{"compound": "Zr₂NbBi(110) surface", "space_group": "P4/mmm, no. 123", "system": "film thickness 15.5 Å", "method": "HSE06", "mean density of states in a window of roughly ±0.2 eV centred on EF [states/eV per atom]": 0.560}
{"compound": "In2S3", "space_group": "Imm2", "system": "(100) surface, 11.8 Å film", "method": "HSE06", "E_surf [J/m2]": 0.35}
{"compound": "LaAg₃Al₂", "space_group": "P6/mmm, no. 191", "method": "HSE12s", "mean density of states in a window of roughly ±0.4 eV centred on EF [states/eV per atom]": 0.484}
{"compound": "orthorhombic calcium titanate(001) surface", "system": "film thickness 8.0 Å", "method": "MACE-MPA-0+D3(BJ) (machine-learned potential)", "E_surf [J/m2]": 1.38}
{"compound": "La₂Pd₄InSi₃", "space_group": "P-4m2, no. 115", "method": "r²SCAN", "lattice constant a [angstrom]": 4.323, "cell parameter along the c axis [angstrom]": 10.37}
{"compound": "KLi₂AcBi₂(11-20) surface", "space_group": "P-3m1, no. 164", "system": "film thickness 9.8 Å", "method": "HSE06", "VBM depth below vacuum [eV]": 3.63}
{"compound": "MnP-type palladium monosilicide", "system": "Ge dopant on a Pd site, substitution level 1/16", "method": "HSE06", "mean density of states in a window of roughly ±0.4 eV centred on EF [states/eV per atom]": 0.259}
{"compound": "Hf4SSe7", "space_group": "Pm", "system": "neutral Se vacancy (site 3 of 7), 24-atom cell", "method": "DD-r2SCANH", "remark": "doubtful: the moment doesn't fit the electron count, so bands are partly filled on this k-mesh", "calculated width of the largest electronic gap close to EF [eV]": 0.453, "calculated energy gap between occupied and unoccupied states [eV]": 0.000, "cell spin magnetic moment [Bohr magnetons]": 1.25, "largest local magnetic moment (spin contribution) [Bohr magnetons]": 0.135}
{"compound": "Mg₂CdZn₂O₅", "space_group": "Imm2, no. 44", "system": "Cu dopant on a Zn site (site 1 of 2), substitution level 1/10", "method": "PBEsol", "substitution energy E_sub [eV]": 2.62}
{"compound": "Ce₄Rh₁₂Si", "space_group": "Im-3m, no. 229", "system": "neutral Ce vacancy defect, 34-atom supercell, referenced to the pure elements", "method": "r²SCAN", "defect formation energy [eV]": 5.77}
{"compound": "Fr₂NaInF₆(110) surface", "space_group": "Fm-3m, no. 225", "system": "film thickness 9.5 Å", "method": "r²SCAN", "conduction band minimum below the vacuum level [eV]": 2.26}
{"compound": "SbTe₅", "space_group": "P2/m, no. 10", "system": "neutral Te vacancy defect (next to 6 Te), 48-site supercell", "method": "r²SCAN", "mean density of states in a window of roughly ±0.4 eV centred on EF [states/eV per atom]": 0.430}
{"compound": "RhClI₂", "space_group": "C2/m, no. 12", "system": "two-dimensional crystal, 2-layer", "method": "HSE12s", "calculated smallest valence-to-conduction band gap at the same k-point [eV]": 2.358, "mh* (harmonic average over directions) [mₑ]": 1.752}
{"compound": "BaMg₂Au", "system": "(001)-oriented slab, slab thickness of about 13 Å, indexed in the ordered cell, Mg atoms nearest the surface replaced with Li", "method": "SG4", "mean density of states in a window of roughly ±0.2 eV centred on EF [states/eV per atom]": 0.651}
{"compound": "SrMgBiI", "space_group": "R-3m", "method": "HISS", "calculated VBM–CBM gap [eV]": 2.08}
{"compound": "tungsten diboride", "space_group": "R-3m, no. 166", "system": "Ti dopant on a W site, with 25% titanium", "method": "HSE06", "mean density of states in a window of roughly ±0.4 eV centred on EF [states/eV per atom]": 0.209}
{"compound": "ZrAgAl", "space_group": "P63/mmc", "method": "r²SCAN", "ΔHf [eV atom⁻¹]": -0.29}
{"compound": "Ag14GaGe", "space_group": "Amm2", "system": "neutral Ag vacancy (site 7 of 7), 32-atom cell", "method": "PBEsol", "mean density of states in a window of roughly ±0.4 eV centred on EF [states/eV per atom]": 0.298}
{"compound": "Y₃PtZn₃Si₂(10-10) surface", "space_group": "P-62m, no. 189", "system": "film thickness 11.7 Å", "method": "r2SCAN+D3(BJ)-ATM", "E_surf [J/m2]": 1.63}
{"compound": "La₂AgGa₂", "space_group": "P4/mbm, no. 127", "method": "HSE06", "remark": "doubtful: it includes the strain energy of another functional's geometry", "ΔHf [eV atom⁻¹]": -0.54}
{"compound": "Ba₂Cu₃O₅", "space_group": "Cmmm, no. 65", "system": "neutral O vacancy defect (site 3 of 3), 50-atom supercell, referenced to the pure elements", "method": "BLYP", "remark": "doubtful: it includes the strain energy of another functional's geometry", "defect formation energy [eV]": 2.13}
{"compound": "MgLaZn", "space_group": "P-62m, no. 189", "method": "PBEsol", "ΔHf [eV atom⁻¹]": -0.24}
{"compound": "LaRuNiGa₂(100) surface", "space_group": "P4/nmm, no. 129", "system": "film thickness 4.3 Å", "method": "r²SCAN", "mean nearest-neighbor separation [angstrom]": 2.420, "slab thickness d between the centres of the outermost atoms [angstrom]": 3.218, "shortest nearest-neighbor distance [angstrom]": 2.359}
{"compound": "Cs₂SnCl₂I₂", "space_group": "I4/mmm, no. 139", "method": "PBEsol+D3", "remark": "doubtful: it includes the strain energy of another functional's geometry", "ΔHf [eV atom⁻¹]": -1.77}